First-principles data

crystal; case; method; remark; result
Rh(PF₃)₂_ads on rhodium (100); -; RPBE//rev-vdW-DF2; "the same calculation in rev-vdW-DF2 missed its lab check; a ligand is bound by another atom than usual"; E_form using solid Rh and HF, PH₃ and H₂ gases as references -3.24 eV
Ir(CH2CHCH2) adsorbed on Ir(100); -; RPBE//rev-vdW-DF2; the same calculation in rev-vdW-DF2 missed its lab check; formation energy (reference species: Ir(s), CH₄(g), H₂(g)) 3.14 eV
Ru(Me-amd)2 adsorbed on Al/Ru-terminated RuAl(110); Me-amd: N,N'-dimethylacetamidinate; RPBE//rev-vdW-DF2; the same calculation in rev-vdW-DF2 missed its lab check; E_form using solid Ru and CH₄, NH₃ and H₂ gases as references 10.99 eV
AlH(CH3) adsorbed on Al/Sc-terminated Al3Sc(111) precovered with 8.6 Br per nm²; 1.16 nm² cell; optB88-vdW//rev-vdW-DF2; "the same calculation in rev-vdW-DF2 missed its lab check on clean surfaces; an adsorbed state may be short-lived"; "E_f relative to Al(s) and CH₄(g) 0.34 eV; change in adsorbate binding energy from the clean surface (positive = weakened, negative = strengthened) 0.79 eV"
SiHI₂ adsorbed on Si-terminated PtSi(011) (axes b < a < c) precovered with 5.1 F per nm²; A = 1.58 nm²; r²SCAN+rVV10//rev-vdW-DF2; the same calculation in rev-vdW-DF2 missed its lab check on clean surfaces; "energy of formation from HI(g), SiH₄(g) and H₂(g) -2.09 eV; change in adsorbate binding energy from the clean surface (positive = weakened, negative = strengthened) 0.77 eV"
COOH adsorbate on Ru(0001) with a preadsorbed chd density of 1.9 nm⁻²; 1.59 nm² cell, chd: 1,3-cyclohexadiene; RPBE//rev-vdW-DF2; the same calculation in rev-vdW-DF2 missed its lab check on clean surfaces; energy of formation from H₂O(g), CH₄(g) and H₂(g) 2.05 eV